With r²SCAN on HSE06 geometries, we obtain for the complex formed by a N-site vacancy and Ge substituting for Al in aluminum nitride (charge +1, spin 1/2, about Cs symmetry, nucleus: Al with 4 N at 1.88 to 1.90 Å, 6.17 Å from the atom with the most spin, mean of 2 alike) a ²⁷Al nuclear quadrupole coupling constant (NQCC) of 1.52 MHz and a Voronoi spin population of the atom of 0.006 electrons.

Calculations on the complex formed by Zn substituting for Al and N substituting for O in alpha-aluminum oxide (R$\bar{3}$c) (charge -1, spin 1/2, about C1 symmetry, nucleus: Al with 5 O at 1.87 to 1.98 Å and 1 N at 1.88 Å, 1.88 Å from the atom with the most spin) with DD-PBE0 on HSE06 geometries yield a ²⁷Al nuclear quadrupole coupling constant (NQCC) of -6.20 MHz and a Voronoi spin population of the atom of 0.002 electrons.

With HSE06, we obtain for the complex formed by Mg substituting for Si and Al substituting for Si in 4H-silicon carbide (P6$_3$mc) (4H polytype, charge 0, spin 3/2, on the hexagonal site of Si and the quasi-cubic site of Si, about Cs symmetry, nucleus: Al with 4 C at 1.96 to 1.99 Å, part of the defect, 1.96 Å from the atom with the most spin) a ²⁷Al nuclear quadrupole coupling constant (NQCC) of 4.51 MHz, an asymmetry of the EFG tensor of 0.07, a Voronoi spin population of the atom of 0.010 electrons, a s-projected spin magnetization within the atom's PAW sphere of -0.003 electrons, a spin-up minus spin-down p occupation in the atom's PAW sphere of 0.002 electrons and an atomic d spin population ρ$_d$ (PAW sphere) of 0.008 electrons.

With DD-PBE0 on HSE06 geometries, we obtain for the complex formed by N substituting for O and Al substituting for Zr in HZO (Pc) (polar orthorhombic phase, Hf and Zr in alternate (001) planes, charge +3, spin 1/2, on the O site with 1 Hf and 2 Zr at a mean 2.11 Å, about C1 symmetry, nucleus: Al with 4 O at 1.79 to 1.90 Å, 1 N at 1.94 Å, 1 Hf at 2.92 Å and 1 Zr at 2.92 Å, part of the defect, 1.94 Å from the atom with the most spin) a ²⁷Al nuclear quadrupole coupling constant (NQCC) of 12.9 MHz and a Voronoi spin population of the atom of 0.017 electrons.

Calculations on Al substituting for Si in zircon-type ZrSiO$_4$ (charge 0, spin 1/2, about Cs symmetry, nucleus: Al with 4 O at 1.70 to 1.82 Å, part of the defect, 1.82 Å from the atom with the most spin) with r²SCAN on HSE06 geometries (remark: a lower, rearranged state exists; the sign means little, as η is near 1) yield a ²⁷Al nuclear quadrupole coupling constant (NQCC) of 12.0 MHz.